First-principles data

| Crystal | Case | Theory | Remark | ¹⁷O NMR quadrupolar coupling parameter C_Q [MHz] | Electric field gradient asymmetry parameter |
|---|---|---|---|---|---|
| amorphous InGaZnO₄ quenched at 3 K/ps | O atom (neighbours Ga at 1.91 Å (which has 4 O), In at 2.20 Å (4 O), In at 2.22 Å (6 O), In at 2.25 Å (5 O); 2.92 Å from the defect) at an O vacancy holding two H (charge 0; as two H on metals; the missing O was bonded to 3 Ga; nearest metals Ga at 1.6 Å, Ga at 2.1 Å, Ga at 2.8 Å, Ga at 2.9 Å and Zn at 3.3 Å) | HSE06 on r²SCAN geometries | such values missed their lab check; a learned potential made the glass; includes a lasting rearrangement of the glass; the sign means little, as η is near 1 | 2.57 | 0.99 |